{"compound": "monoclinic gallium oxide", "system": "hafnium–iron complex (Hf_Ga–Fe_Ga), charge +1, spin 5/2, on the Ga site with 6 O at a mean 2.00 Å and the Ga site with 6 O at a mean 2.00 Å, about C1 symmetry, nucleus: O with 2 Ga at 1.84 to 1.95 Å and 1 Fe at 1.92 Å, 1.92 Å from the atom with the most spin", "method": "DFT-HSE06", "principal ¹⁷O hyperfine value (smallest in size) [MHz]": -9.57, "principal ¹⁷O hyperfine value (middle in size) [MHz]": -13.1, "principal ¹⁷O hyperfine value (largest in size) [MHz]": -19.3, "core-polarization part of the isotropic ¹⁷O hyperfine coupling [MHz]": 4.22}
{"compound": "o-hafnium oxide", "space_group": "Pca21", "system": "tantalum incorporated on the hafnium sublattice (Ta_Hf), charge -2, spin 1/2, about C1 symmetry, nucleus: O with 2 Hf at 2.03 to 2.10 Å and 1 Ta at 2.08 Å, 2.08 Å from the atom with the most spin", "method": "DFT-HSE06", "remark": "this charge is never the stable one; the electron may be partly the host's own", "principal ¹⁷O hyperfine value (smallest in size) [MHz]": 2.98, "principal ¹⁷O hyperfine value (middle in size) [MHz]": 3.78, "principal ¹⁷O hyperfine value (largest in size) [MHz]": -10.9, "core-polarization part of the isotropic ¹⁷O hyperfine coupling [MHz]": 2.42}
{"compound": "ordered Hf0.5Zr0.5O2", "space_group": "Pc", "system": "hydrogen–yttrium complex (H_i–Y_Hf), polar orthorhombic phase, Hf and Zr in alternate (001) planes, charge +1, spin 1/2, about C1 symmetry, nucleus: O with 2 Zr at 2.08 to 2.15 Å, 1 Hf at 2.17 Å and 1 Y at 3.06 Å, 2.74 Å from the atom with the most spin", "method": "DFT-HSE06", "principal ¹⁷O hyperfine value (smallest in size) [MHz]": 0.10, "principal ¹⁷O hyperfine value (middle in size) [MHz]": 0.38, "principal ¹⁷O hyperfine value (largest in size) [MHz]": -21.7, "core-polarization part of the isotropic ¹⁷O hyperfine coupling [MHz]": 6.15}
{"compound": "monoclinic zirconia", "space_group": "P21/c", "system": "gallium–fluorine complex (Ga_Zr–F_O), charge +1, spin 1/2, on the O site with 3 Zr at a mean 2.09 Å, about C1 symmetry, nucleus: O with 3 Zr at 2.04 to 2.19 Å, 2.8 Å from the atom with the most spin", "method": "DFT-HSE06", "remark": "a lower, rearranged state exists", "principal ¹⁷O hyperfine value (smallest in size) [MHz]": -0.71, "principal ¹⁷O hyperfine value (middle in size) [MHz]": -1.01, "principal ¹⁷O hyperfine value (largest in size) [MHz]": -17.9, "core-polarization part of the isotropic ¹⁷O hyperfine coupling [MHz]": 4.66}
{"compound": "rock salt magnesium oxide", "system": "titanium–boron complex (Ti_Mg–B_Mg), charge +2, spin 1/2, about C1 symmetry, nucleus: O with 1 Ti at 2.09 Å and 5 Mg at 2.11 to 2.12 Å, 2.09 Å from the atom with the most spin", "method": "DFT-HSE06", "principal ¹⁷O hyperfine value (smallest in size) [MHz]": 4.67, "principal ¹⁷O hyperfine value (middle in size) [MHz]": 5.13, "principal ¹⁷O hyperfine value (largest in size) [MHz]": -7.05, "core-polarization part of the isotropic ¹⁷O hyperfine coupling [MHz]": 1.87}
{"compound": "theta-alumina", "system": "fluorine–fluorine complex (F_O–F_O), charge -1, spin 1/2, on the O site with 3 Al at a mean 1.83 Å and the O site with 3 Al at a mean 1.79 Å, about C1 symmetry, nucleus: O with 3 Al at 1.79 to 1.84 Å, 3.36 Å from the atom with the most spin", "method": "DFT-HSE06", "principal ¹⁷O hyperfine value (smallest in size) [MHz]": -44.3, "principal ¹⁷O hyperfine value (middle in size) [MHz]": -44.9, "principal ¹⁷O hyperfine value (largest in size) [MHz]": -56.9, "core-polarization part of the isotropic ¹⁷O hyperfine coupling [MHz]": 2.12}
{"compound": "rutile SnO2", "space_group": "P42/mnm", "system": "Zn on Sn's site, charge +2, spin 2, about C2v symmetry, nucleus: O with 2 Sn at 2.16 Å and 1 Zn at 2.33 Å, with the most spin, mean of 2 alike", "method": "DFT-HSE06", "remark": "a lower, rearranged state exists", "principal ¹⁷O hyperfine value (smallest in size) [MHz]": 21.4, "principal ¹⁷O hyperfine value (middle in size) [MHz]": 21.7, "principal ¹⁷O hyperfine value (largest in size) [MHz]": -79.8, "core-polarization part of the isotropic ¹⁷O hyperfine coupling [MHz]": 29.1}
{"compound": "cubic yttrium oxide", "space_group": "Ia-3", "system": "fluorine–calcium complex (F_O–Ca_Y), charge +1, spin 1/2, on the Y site with 6 O at a mean 2.28 Å, about C1 symmetry, nucleus: O with 4 Y at 2.26 to 2.34 Å, 2.86 Å from the atom with the most spin", "method": "DFT-HSE06", "principal ¹⁷O hyperfine value (smallest in size) [MHz]": 2.86, "principal ¹⁷O hyperfine value (middle in size) [MHz]": 2.93, "principal ¹⁷O hyperfine value (largest in size) [MHz]": -26.3, "core-polarization part of the isotropic ¹⁷O hyperfine coupling [MHz]": 8.23}
{"compound": "anatase titanium dioxide", "system": "zinc incorporated on the titanium sublattice (Zn_Ti), charge -1, spin 1/2, about C2v symmetry, nucleus: O with 3 Ti at 1.92 to 1.99 Å, 2.7 Å from the atom with the most spin, mean of 4 alike", "method": "DFT-HSE06", "remark": "this charge is never the stable one", "principal ¹⁷O hyperfine value (smallest in size) [MHz]": -2.83, "principal ¹⁷O hyperfine value (middle in size) [MHz]": -2.99, "principal ¹⁷O hyperfine value (largest in size) [MHz]": -21.7, "core-polarization part of the isotropic ¹⁷O hyperfine coupling [MHz]": 5.16}
{"compound": "hafnon (hafnium silicate)", "system": "silicon–aluminum complex (Si_Hf–Al_Si), charge 0, spin 1/2, about C1 symmetry, nucleus: O with 1 Si at 1.78 Å and 1 Al at 1.87 Å, with the most spin", "method": "DFT-HSE06", "remark": "a lower, rearranged state exists", "principal ¹⁷O hyperfine value (smallest in size) [MHz]": -0.96, "principal ¹⁷O hyperfine value (middle in size) [MHz]": -1.76, "principal ¹⁷O hyperfine value (largest in size) [MHz]": -255, "core-polarization part of the isotropic ¹⁷O hyperfine coupling [MHz]": 71.3}
{"compound": "A-lanthanum oxide", "system": "iron incorporated on the lanthanum sublattice (Fe_La), charge +3, spin 2, about C1 symmetry, nucleus: O with 1 Fe at 1.73 Å and 3 La at 2.65 to 2.79 Å, 1.73 Å from the atom with the most spin", "method": "DFT-HSE06", "remark": "this charge is never the stable one; a lower, rearranged state exists", "principal ¹⁷O hyperfine value (smallest in size) [MHz]": -2.42, "principal ¹⁷O hyperfine value (middle in size) [MHz]": -8.07, "principal ¹⁷O hyperfine value (largest in size) [MHz]": -20.8, "core-polarization part of the isotropic ¹⁷O hyperfine coupling [MHz]": 5.40}
{"compound": "bixbyite indium oxide", "system": "zinc–zinc complex (Zn_In–Zn_In), charge -1, spin 1/2, on the In site with 6 O at a mean 2.18 Å and the In site with 6 O at a mean 2.19 Å, about C1 symmetry, nucleus: O with 3 In at 2.15 to 2.21 Å and 1 Zn at 2.25 Å, 2.53 Å from the atom with the most spin", "method": "DFT-HSE06", "remark": "this charge is never the stable one", "principal ¹⁷O hyperfine value (smallest in size) [MHz]": -1.58, "principal ¹⁷O hyperfine value (middle in size) [MHz]": -2.11, "principal ¹⁷O hyperfine value (largest in size) [MHz]": -92.9, "core-polarization part of the isotropic ¹⁷O hyperfine coupling [MHz]": 26.3}